Simulation summary

With LDA, we obtain for In$_3$Ga$_3$Sb$_4$As$_2$ [#156] (remark: doubtful: it includes the strain energy of another functional's geometry) a formation energy of -0.09 eV per atom.